DFT results

Compound	Symmetry	System	Method	Remark	Result
ordered Cd0.5Zn0.5O	P-4m2	strained +3% in shear between [110] and [001]	WC	-	energy relative to the unstrained cell 1.289 meV/atom; shear stress 1.107 GPa
Al3 Ga1 In2 N6	Cm	biaxial ε_∥ = -0.75%, (001) plane	PET-MAD-S 1.6 (machine-learned potential)	-	energy relative to the unstrained cell 1.392 meV/atom; mean in-plane stress, positive in tension -2.506 GPa
Nb2Mo4IrPt	Pm	-0.8% uniaxial strain along [010]	PET-OMAD-S (machine-learned potential)	-	energy relative to the unstrained cell 1.154 meV/atom; uniaxial stress, positive in tension -2.913 GPa
rhombohedral Sb	R-3m	+2% biaxial strain in the (0001) plane	LDA	-	energy relative to the unstrained cell 7.297 meV/atom; mean in-plane stress, positive in tension 1.980 GPa
Pb2 S1 Se5 Sn4	Cm	uniaxial strain ∥ [001]: -1.5%	MACE-MPA-0 (machine-learned potential)	-	energy relative to the unstrained cell 0.717 meV/atom; uniaxial stress, positive in tension -0.543 GPa
C4 Mo3 Si2 Ti3	P3m1	biaxially strained by +1.6% in the (0001) plane, cell otherwise fixed	PET-OMAD-S (machine-learned potential)	-	energy relative to the unstrained cell 7.915 meV/atom; mean in-plane stress, positive in tension 6.544 GPa
O2 Pb1 Zn1	P4mm	under uniaxial strain of +2.4% in the [110] direction, other dimensions fixed	rVV10	doubtful: it includes the strain energy of another functional's geometry	energy relative to the unstrained cell 0.036 meV/atom
cubic BTO	Pm-3m	biaxial ε_∥ = +1%, (001) plane	rigid-ion Morse (force field)	-	energy relative to the unstrained cell 1.611 meV/atom; mean in-plane stress, positive in tension 1.986 GPa
ferruccite (sodium fluoroborate)	Cmcm	biaxial ε_∥ = -0.5%, (100) plane	SevenNet-0+D3(BJ) (machine-learned potential)	-	energy relative to the unstrained cell 0.137 meV/atom; mean in-plane stress, positive in tension -0.375 GPa
Al1 Ga1 P1 Sb1	Pmm2	biaxial ε_∥ = +1%, (010) plane	PET-OMat-S+D3(BJ) (machine-learned potential)	-	energy relative to the unstrained cell 1.884 meV/atom; mean in-plane stress, positive in tension 1.259 GPa
Ca3 Hg2 Sn2 Sr1	P-4m2	uniaxial strain ∥ [001]: +1.5%	PET-MAD-S 1.6 (machine-learned potential)	-	energy relative to the unstrained cell 1.691 meV/atom; uniaxial stress, positive in tension 1.241 GPa
C7 Nb3 Ta2 V2	R3m	uniaxial strain ∥ [0001]: -2%	PET-OMat-S (machine-learned potential)	-	energy relative to the unstrained cell 5.271 meV/atom; uniaxial stress, positive in tension -7.753 GPa